Simulation summary

amorphous SiO2 with 4.1 OH per nm², reaction O-H* + Zr(NMe2)4 → O-Zr(NMe2)3* + HNMe2 (Zr(NMe2)4 = tetrakis(dimethylamido)zirconium) at a full inhibitor layer of (dimethylamino)trimethylsilane (bound by SiMe3(NMe2) + H* → SiC3H9* + C2H7N; 2.8 per nm²), less one molecule per cell,, 1.45 nm² cell, gas at 10 Pa by transition-state theory on rev-vdW-DF2//r2SCAN+rVV10 (remark: not checked against measurements; one patch of a glass that a learned potential made; the slab has a lower form; with estimated vibrations) → Arrhenius-form activation energy for release of the gaseous product from the surface at 250 °C 0.63 eV, log10(k_des/s⁻¹) of the gaseous product at 250 °C 11.3
amorphous Si3N4 film surface with NH2 and NH site densities of 4.3 and 4.3 nm⁻², respectively, reaction [CHO2]* + HfCl4 → Cl* + [CHO2]HfCl3 at a full inhibitor layer of HCOOH (bound by HCOOH + NH2* → CHO2* + NH3; 4.3 per nm²), less one molecule per cell,, 1.16 nm² surface unit cell, gas-phase pressure of 10 Pa by transition-state theory on ωB97M-V//r2SCAN+rVV10 (remark: not checked against measurements; its edge-sharing tetrahedra may be unusually reactive; one patch of a glass that a learned potential made; the slab has a lower form; with estimated vibrations) → Arrhenius-form activation energy for release of the gaseous product from the surface at 250 °C 1.34 eV, log10(k_des/s⁻¹) of the gaseous product at 250 °C 5.9